Computed values

Compound	Space group	System	Theory	Remark	Isotropic ¹⁷⁷Hf hyperfine coupling a [MHz]	Axial ¹⁷⁷Hf hyperfine coupling b (A∥ = a + 2b) [MHz]
monoclinic HfO2	P21/c	interstitial Ti, charge +1, spin 1/2, about Ci symmetry, nucleus: Hf with 7 O at 2.03 to 2.25 Å, 4.95 Å from the atom with the most spin, mean of 2 alike	DD-PBE0 on HSE06 geometries	hardly checked against measurements for such a metal; the isotropic part lacks core polarization	4.14	0.35